Simulation summary

1. Mg3Sb2O8 (space group R-3m): DFT (r2SCAN) lowest zone-center optical phonon frequency (negative if imaginary) 124.7 cm-1, average high-frequency dielectric constant 3.434, direction-averaged n(0) 1.853, birefringence n_∥ − n_⊥ relative to the optic axis 0.060
2. HfNbTi2C4 (space group P2/m): DFT (r2SCAN) formation enthalpy -0.98 eV per atom